| Formula | Symmetry | Case | Method | Remark | Result |
|---|---|---|---|---|---|
| Si DB with Si_2O backbonding near the Al2O3/Si(001) interface | - | 0.6 Å into the Si from interface 2, the lower (001) face of Si against Al2O3, total charge +1, reaction: Si-H + H on an anion → bare Si + H2 | r2SCAN + harmonic transition-state theory | one path at one site in one model; only H's modes are counted; no tunnelling; the same calculation in HSE06 missed its lab check | kinetic isotope effect on the reverse rate, hydrogen over deuterium (at 125 °C) 1.4; kinetic isotope effect on the reverse rate, hydrogen over deuterium (at 400 °C) 1.7 |
| one Li atom on a free-standing octahedral (1T) SnS2 monolayer missing one S atom from its upper face | - | adsorbed state for incidence from below | r2SCAN+rVV10 | - | Bader charge of Li 0.91 e; Hirshfeld moment of Li 0.01 μB; net spin moment 1 μB; shortest Li-S distance 2.37 Å |
| amorphous phase of In-Ga-Zn-O with 5:1:6 cation stoichiometry | - | O atom (bonded to 2 In and 2 Zn at 1.95 to 2.24 Å), defect-free, melt-quenched sample 2 | LAK on r2SCAN geometries | such values missed their lab check; a learned potential made the glass | quadrupole coupling C_Q of ¹⁷O -2.25 MHz |
| the product complex of the gas-phase ligand exchange MoOF4 + SiH3N(CH3)2 → MoO(N(CH3)2)F3 + SiH3F | - | singlet | ωB97X-D3(BJ) | - | entropy at 298 K and 1 bar relative to the separated reactants -153.9 J/(mol K); total Hirshfeld charge on the first reactant's atoms -0.27 e |
| H3PO4-assisted water attack on Si(SiH3)3–Cl (molecular model of halogen-etched silicon) with Si–Cl bond rupture in aqueous solution | - | 3 additional explicit H₂O, etchant at 1 mol L⁻¹, associative reaction path | ωB97M-V/SMD//B3LYP-D4 | this method missed its lab check | gas-phase electronic part of the Gibbs energy barrier at 25 °C -3.3 kJ/mol; continuum solvation part of the Gibbs energy barrier at 25 °C -25.7 kJ/mol; zero-point part of the Gibbs energy barrier at 25 °C 8.7 kJ/mol; thermal enthalpy part of the Gibbs energy barrier at 25 °C 0.7 kJ/mol; entropic (-TΔS) part of the Gibbs energy barrier at 25 °C 55.4 kJ/mol |
| gaseous W(CO)4(PH3) | - | name: tetracarbonyl(phosphine)tungsten | ωB97X-D3(BJ) | - | zero-point energy 1.669 eV |
| gaseous SiH2(NSi2H6) | - | name: (disilylamido)dihydridosilicon | binary-encounter-Bethe (BEB) theory on Hartree-Fock orbitals with an ωB97M-V threshold | not checked against measurements | electron-impact ionization rate coefficient (Maxwellian electrons, kT = 2 eV) 5.2e-16 m³/s; electron-impact ionization rate coefficient (Maxwellian electrons, kT = 3 eV) 3.4e-15 m³/s; electron-impact ionization rate coefficient (Maxwellian electrons, kT = 5 eV) 2.1e-14 m³/s; electron-impact ionization rate coefficient (Maxwellian electrons, kT = 10 eV) 1e-13 m³/s |
| Ir(111) surface with a 1/4 ML (2×2) oxygen overlayer in fcc hollow sites | - | surface Ir atom (bonded to H and 9 Ir; 1.2 Å below the adsorbate-free surface's top heavy atom) beside reacted HCl (split into Cl (on Ir) and H (on Ir)), coverage = 0.98/nm2 | PBEsol ΔSCF on r2SCAN+rVV10 geometries | other products may be lower | core-level Ir 4f7/2 binding energy (from the Fermi level, calibrated to one measured line) 60.40 eV; core-level Ir 4f7/2 binding-energy shift (relative to the substrate's own line) -0.41 eV |
| dipolar dissociation (DD) channel e⁻ + SeO2Br → O⁻ + [SeOBr]⁺ + e⁻ (gas phase) | - | - | B2GP-PLYP-D3(BJ)//ωB97X-D3(BJ) | not checked against measurements | thermochemical threshold energy at 0 K 10.29 eV |
| β-trisilicon tetranitride | - | selenium incorporated on the nitrogen sublattice (Se_N), charge +1, on the N site with 3 Si at 1.73 to 1.74 Å, atom: N with 4 Si at 1.81 to 2.13 Å, 4.4 Å from the defect | r2SCAN ΔSCF | such values missed their lab check | core-level N 1s binding-energy shift (relative to the same site in the perfect crystal) 1.36 eV; core-level N 1s binding-energy shift (relative to the mean over N's sites in the perfect crystal) 1.46 eV; initial-state part of the N 1s shift (relative to the same site in the perfect crystal) 1.60 eV; final-state (screening) part of the N 1s shift (relative to the same site in the perfect crystal) -0.24 eV |
| amorphous phase of In-Ga-Zn-O with 1:3:2 cation stoichiometry | - | Ga atom (bonded to 4 O; 3.78 Å from the defect) at interstitial H (charge +1; as a hydroxyl; nearest metals Ga at 2.5 Å, Zn at 2.7 Å, In at 2.8 Å, Ga at 3.4 Å and Ga at 3.4 Å) | LAK on r2SCAN geometries | such values missed their lab check; a learned potential made the glass | quadrupole coupling C_Q of ⁷¹Ga -11.4 MHz |
| amorphous phase of In-Ga-Zn-O with 5:1:3 cation stoichiometry | - | O atom (bonded to 2 In and 2 Zn; 3.44 Å from the defect) at an O vacancy (charge 0; the missing O was bonded to 3 In and 1 Zn; nearest metals Zn at 1.6 Å, In at 2.0 Å, In at 2.2 Å, In at 2.4 Å and In at 3.6 Å) | r2SCAN | not checked against measurements; a learned potential made the glass; it may ionize in a larger cell; with the core hole its sign may differ | initial-state O 1s binding-energy shift (relative to its element's mean in the defect-free film) -0.26 eV; initial-state O 1s binding-energy shift (relative to the same atom without the defect) -0.15 eV |
| Si(001)/Si2N2O interface | - | Si dangling bond (backed by three Si, a centre of the Pb family) near the interface, 0.8 Å into the Si from interface 1, total charge 0, reaction: Si-H + H2O → Si-OH + H2 | r2SCAN+rVV10 | one path at one site in one model; the bonds that change differ from those named; not checked against measurements | forward barrier 2.05 eV; reverse barrier 2.29 eV; reaction energy (final less initial state) -0.24 eV |
| an extra Mg atom in organosilicate glass (SiCOH) with one methyl group to each Si | - | charge +2, mean over cells | HSE06 on r2SCAN geometries | not checked against measurements; the glass is a bond-switching model | barrier to migrate 10 Å from its lowest site 2.12 eV |
| amorphous phase of In-Ga-Zn-O with 2:2:1 cation stoichiometry | - | Ga atom (bonded to 4 O at 1.82 to 1.89 Å) (the lower in coupling of 2 such), defect-free, melt-quenched sample 7 | HSE06 on r2SCAN geometries | such values missed their lab check; a learned potential made the glass | quadrupole coupling C_Q of ⁷¹Ga -10.1 MHz |
| vapor-phase elimination of atomic F from SnF4(C2H4) to give SnF3(C2H4) | - | - | r2SCAN-D4//ωB97X-D3(BJ) | not checked against measurements | bond dissociation energy at 0 K 4.42 eV |
| Ru(0001) (clean surface) | - | reaction Ta(NMe2)5 → Ta(NMe2)4* + NMe2* (Ta(NMe2)5 = pentakis(dimethylamido)tantalum) at a full inhibitor layer of (dimethylamino)trimethylsilane (bound by SiMe3(NMe2) → SiC5H14N* + ½ H2; 1.9 per nm²), less one molecule per cell,, lateral cell area: 1.57 nm² | rev-vdW-DF2//r2SCAN+rVV10 | not checked against measurements | reaction energy (from the separated reactants to the adsorbed products) -0.60 eV |
| V_O–H complex near the a-Al2O3/a-InGaZnO4 interface | - | 5.1 Å into the a-Al2O3 from interface 2 | r2SCAN | one site in one model; one charge is only metastable; the passivant doesn't stay bonded at the defect; includes a wider rearrangement of the stack; its depth differs with its charge; the same calculation in HSE06 missed its lab check | transition level above valence band of amorphous InGaZnO4 (+3/+2) 4.76 eV; transition level above valence band of amorphous InGaZnO4 (+3/+1) 2.38 eV |
| diamond cubic elemental silicon | #227 | complex of germanium at a substitutional site and zinc at a substitutional site (Ge_Si–Zn_Si), charge -1, spin 1/2, about Cs symmetry, nucleus: Si with 4 Si at 2.35 to 2.36 Å, 3.81 Å from the atom with the most spin | DD-PBE0 on HSE06 geometries | sensitive to the k-mesh; the isotropic part lacks core polarization | isotropic ²⁹Si hyperfine coupling a -13.9 MHz; axial ²⁹Si hyperfine coupling b (A∥ = a + 2b) -4.38 MHz |
| (101) face of alpha-cristobalite SiO2 carrying 4.9 hydroxyls per square nanometre as single silanols | - | N atom (in C9H24HfN3O3; bonded to 2 C and Hf; one of 3 alike) of the adsorbed product of the step O-Hf(NEtMe)3* + O3 → O-Hf(NEtMe)2(NMeCHMe-OOOH)* (earlier: Hf(NEtMe)4 binds at O-H and loses NEtMe as HNEtMe), coverage = 0.61/nm2 | r2SCAN ΔSCF on r2SCAN+rVV10 geometries | not checked against measurements; the product may have lower forms | core-level N 1s binding-energy shift (relative to N bonded to 2 C and Hf in gaseous Hf(NEtMe)4) 0.13 eV; initial-state part of the N 1s shift (relative to N bonded to 2 C and Hf in gaseous Hf(NEtMe)4) 0.63 eV; final-state (screening) part of the N 1s shift (relative to N bonded to 2 C and Hf in gaseous Hf(NEtMe)4) -0.50 eV |
| gas-phase reaction SnH3(iPr) → SnH2 + C3H8 | - | - | transition-state theory on CCSD(T)//PBE0-D3(BJ) | not checked against measurements | log10 of the high-pressure rate constant in s⁻¹ (200 °C) -9.3; log10 of the high-pressure rate constant in s⁻¹ (300 °C) -5.3; log10 of the high-pressure rate constant in s⁻¹ (400 °C) -2.5 |
| antipolar Pbca ZrO2 co-doped with 12.5% Al and 6.25% Ti on the cation sublattice and charge-compensated by 3.12% vacancies on the O sublattice | - | unstressed, disorder represented by a single Zr26Al4Ti2O62 quasirandom cell | r2SCAN | not checked against measurements | energy relative to the polar Pca21 phase 25.7 meV per formula unit |
| transition state of the gas-phase protolysis NiCp2 + CH3OH → Ni(CH3O)Cp + CpH | - | along the triplet reaction coordinate | ωB97X-D3(BJ) | - | magnitude of the imaginary frequency 807 cm-1; total Hirshfeld charge on the first reactant's atoms 0.12 e; net spin population on the first reactant's atoms 1.90 |
| Al(111) with one top-layer Al atom replaced by As | - | - | RPBE on rescaled rev-vdW-DF2 geometries | the same calculation in rev-vdW-DF2 missed its lab check on pure metals | substitution energy (As taken from gaseous AsH3 minus 3/2 H2, Al returned to solid Al) -0.37 eV; segregation energy (from the like site 4.7 Å deep, negative if this site is favored) -0.52 eV |
| isolated neutral Ti–Co atom pair | - | lowest-energy state found, zero impact parameter, as a function of c.m. collision energy | scalar-relativistic ωB97M-V | not checked against measurements | distance of closest approach (at 1000 eV) 0.509 Å; distance of closest approach (at 3000 eV) 0.3449 Å |
| gas-phase dissociation TiCpF2 → TiF2 + Cp | - | - | ωB97M-V//ωB97X-D3(BJ) | not checked against measurements | bond dissociation energy at 0 K 4.11 eV |
| gas-phase dissociative ionization e⁻ + ZrCp → Zr⁺ + Cp + 2 e⁻ | - | - | ωB97M-V//ωB97X-D3(BJ) | not checked against measurements; a ground state's spin is unsure; an atom's spin-orbit lowering may be too small | thermochemical threshold energy at 0 K 10.54 eV |
| Cu(111) (clean surface) | - | reaction CF3COOH → O2CCF3* + H*, 0.88 nm² supercell, gas pressure 10 Pa | transition-state theory on optB88-vdW//r2SCAN+rVV10 | r2SCAN+rVV10 missed its lab check on sticking probabilities; assumes that the H is carried off | log10 of the net rate per site in s⁻¹, ignoring competing reactions (150 °C) 0.7; log10 of the net rate per site in s⁻¹, ignoring competing reactions (250 °C) 0.6; log10 of the net rate per site in s⁻¹, ignoring competing reactions (350 °C) 0.6; log10 of the net rate per site in s⁻¹, ignoring competing reactions (450 °C) 0.6 |
| LiNbO3 (lithium metaniobate) | #161 | LiNbO3 prototype, [2-1-10] tensile loading, all other stresses zero | PBEsol | - | true tensile stress (at 8.5% tensile strain) 9.96 GPa; true tensile stress (at 10% tensile strain) 9.68 GPa |
| Mo(110)-(2×1)-O (θ = 1/2, 3-fold hollow sites) | - | Si atom (bonded to O and 3 C) of intact adsorbed SiMe3(OMe), coverage = 0.89/nm2 | r2SCAN ΔSCF on r2SCAN+rVV10 geometries | its lab check passed, but had no case like this; at best metastable, as a reacted form is lower; the hole is probably overscreened in this small cell | core-level Si 2p3/2 binding energy (from the Fermi level, calibrated to one measured line) 101.37 eV |
| decomposition of surface-bound SiCl3CH3 to CH3* and SiCl3* on Ru/Si-terminated CsCl-type RuSi (110) | - | - | harmonic transition-state theory on rev-vdW-DF2 | this method missed its lab check on barriers; DFT didn't follow the whole path; an earlier saddle may be higher; further bonds break past the saddle | log10 of the forward rate constant in s⁻¹ (200 °C) 4.2; log10 of the forward rate constant in s⁻¹ (300 °C) 5.4; log10 of the forward rate constant in s⁻¹ (400 °C) 6.3; log10 of the backward rate constant in s⁻¹ (300 °C, per site at unit coverages) 1.6; log10 of the reaction probability per collision from the gas (300 °C) -7.0 |
| InP (F-43m) with Cd replacing 3.7% of the In atoms (7.3×10²⁰ cm⁻³) | - | ordered neutral dopants, r2SCAN+rVV10 lattice parameters of the pristine host, spin-orbit coupling neglected | TASK on r2SCAN geometries | the same calculation in HSE06 missed its lab check | calculated change in the band gap (undoped host with as many holes in jellium) 0.017 eV; rise of the absorption edge (undoped host with as many holes in jellium) 0.385 eV; optical effective mass (undoped host with as many holes in jellium) 0.503 m_e; unscreened plasma energy (undoped host with as many holes in jellium) 1.41 eV |